First-principles data

Calculations on CuNb2Te4 (Pm, no. 6) with r²SCAN yield a heat of formation of -0.45 eV per atom.